Simulation summary

Mo$_{2}$C (R$\bar{3}$m, no. 166), (11$\bar{2}$0)-oriented surface, 7.4 Å film / DFT (LDA) / D(E) averaged from about 0.2 eV below to about 0.2 eV above E$_{F}$: 0.850 states/eV per atom